Calculations on Vac_Ga in ordered Ga0.5Al0.5P (#160) with r2SCAN with HSE06 band edges (remark: further charges may be stable) yield a spectral width of the emission at room temperature (h⁺ capture, initial q = -2) of 0.24 eV.
Calculations on Ni on Mg's site in MgBe2S3 (Cc) with r2SCAN with HSE06 band edges yield a spectral width of the emission at room temperature (h⁺ capture, initial q = -1) of 0.35 eV.
With r2SCAN with HSE06 band edges, we obtain for Fe on Ga's site in GaAl2N3 (Cc) a spectral width of the emission at room temperature (h⁺ capture, initial q = -1) of 0.52 eV.
Calculations on Te_i in ZnTe (#216) with HSE yield a free-to-bound emission linewidth at room temperature (electron capture in charge state +1) of 0.23 eV.
Calculations on F_S in CsKZrS3 (#15) (Wyckoff position 4e at (0, 0.79, 0.25)) with r2SCAN+rVV10 with HSE06 band edges (remark: further charges may be stable) yield a spectral width of the emission at room temperature (h⁺ capture, initial q = 0) of 0.44 eV.
Calculations on Ca_Y in cubic Y2O3 (#206) (Wyckoff position 8a (0, 0, 0)) with HSE (remark: further charges may be stable) yield a free-to-bound emission linewidth at room temperature (electron capture in charge state 0) of 0.67 eV.
Calculations on Co_i in wurtzite AlN with HSE yield a free-to-bound emission linewidth at room temperature (electron capture in charge state +2) of 0.61 eV.
Calculations on Zn_Ga in Ga(IO3)3 (#173) with r2SCAN with HSE06 band edges (remark: further charges may be stable) yield a free-to-bound emission linewidth at room temperature (electron capture in charge state 0) of 0.61 eV.